Calculated properties

| crystal | symmetry | system | method | result |
|---|---|---|---|---|
| PbSnCdSe3 | I4mm | on the lattice of PbSnZnSe3 | GGA-PBEsol | average DOS within approximately ±0.2 eV of the Fermi level 0.086 states/eV per atom |
| Ba₂SrScO₆ | Fm3̄m | - | WC | average DOS within approximately ±0.2 eV of the Fermi level 1.603 states/eV per atom |
| kotulskite (palladium monotelluride) | - | - | BEEF-vdW | average DOS within approximately ±0.2 eV of the Fermi level 0.539 states/eV per atom; Fermi velocity averaged over the Fermi surface 5.578 10⁵ m/s; G_Hill 17.78 GPa; polycrystalline Young's modulus (Hill) 49.94 GPa; elastic stiffness c11 114.1 GPa; elastic stiffness c12 87.28 GPa |
| TiMo2S6 | Cm | -1% biaxial strain in the (100) plane | rev-vdW-DF2 | average DOS within approximately ±0.2 eV of the Fermi level 0.430 states/eV per atom; strain-induced change in total energy 1.661 meV/atom; half-trace of the in-plane stress tensor (compression negative) -1.374 GPa |
| bcc vanadium metal | - | +2% biaxial (111) strain at constant perpendicular cell length | r²SCAN | average DOS within approximately ±0.2 eV of the Fermi level 1.763 states/eV per atom; Fermi velocity averaged over the Fermi surface 3.934 10⁵ m/s; strain-induced change in total energy 12.86 meV/atom; half-trace of the in-plane stress tensor (compression negative) 7.430 GPa |
| RuRh₄Si₅ | Cmmm | - | vdW-DF2 | average DOS within approximately ±0.2 eV of the Fermi level 0.612 states/eV per atom |
| RuBi₂ | C2/m | - | GGA-PBEsol | average DOS within approximately ±0.2 eV of the Fermi level 0.643 states/eV per atom; G_Hill 14.11 GPa; polycrystalline Young's modulus (Hill) 38.87 GPa; VRH Poisson's ratio 0.378; speed of sound (longitudinal, polycrystalline) 2.482 km s⁻¹; v_t (polycrystal) 1.101 km s⁻¹ |
| AuNiS₂ | P6₃/mmc | - | r²SCAN | average DOS within approximately ±0.2 eV of the Fermi level 0.598 states/eV per atom; relative energy E_rel (reference: C2/c structure) -30.11 meV/atom |